## chalcopyrite BeGeAs2
r2SCAN meta-GGA results
lattice mismatch strain on Si(001) (best symmetry-preserving match): 0.8 %
minimal coincident interface area (MCIA) with Si(001) at 2% tolerance: 30 Å²
lattice mismatch strain with Si(001) for the best simple match that retains symmetry: 0.8 %
strain ε at the optimal simple lattice match with Si(001): 0.8 %

## SrLiNaSiO4 [I-4]
r2SCAN meta-GGA results
lattice mismatch strain on Si(001) (best symmetry-preserving match): 1.8 %
minimal coincident interface area (MCIA) with Si(001) at 2% tolerance: 30 Å²
lattice mismatch strain with Si(001) for the best simple match that retains symmetry: 1.8 %
strain ε at the optimal simple lattice match with Si(001): 1.8 %